{"formula": "dissociative attachment process e + MoCl(OH) → Cl⁻ + Mo(OH) in the gas phase", "xc": "PBE0-D3(BJ)//ωB97X-D3(BJ)", "remark": "not checked against measurements", "0 K thermochemical threshold energy [eV]": 0.68}
{"formula": "amorphous SiO2 with 4.1 OH per nm²", "case": "reaction Mo(CO)6 → Mo(CO)5* + CO at a full inhibitor layer of trimethoxy(propyl)silane (bound by Si(nPr)(OMe)3 + H* → SiC5H13O2* + CH4O; 2.8 per nm²), less one molecule per cell,, 1.45 nm² cell, gas at 10 Pa", "xc": "transition-state theory on r2SCAN+rVV10", "remark": "not checked against measurements; one patch of a glass that a learned potential made; the slab has a lower form; with estimated vibrations", "log10 of net reaction events per site per second at 150 °C, disregarding competing reactions": -6.9, "log10 of net reaction events per site per second at 250 °C, disregarding competing reactions": -5.7, "log10 of net reaction events per site per second at 350 °C, disregarding competing reactions": -4.9}
{"formula": "the reaction Ru(EtCp)* + H* → Ru* + EtCpH* on Al-terminated RuAl(100)", "case": "EtCpH: 1-ethylcyclopentadiene", "xc": "rev-vdW-DF2", "remark": "this method puts whole depositions too far uphill", "energy of reaction with all species adsorbed separately [eV]": 1.58}
{"formula": "gas-phase reaction MnEt(CO)5 → MnEt(CO)4 + CO", "xc": "a collision-limit estimate on ωB97M(2)//PBE0-D3(BJ)", "remark": "not checked against measurements", "upper-bound log10 k(p→∞) at 200 °C, with k in s⁻¹": 7.1, "upper-bound log10 k(p→∞) at 300 °C, with k in s⁻¹": 8.9, "upper-bound log10 k(p→∞) at 400 °C, with k in s⁻¹": 10.2}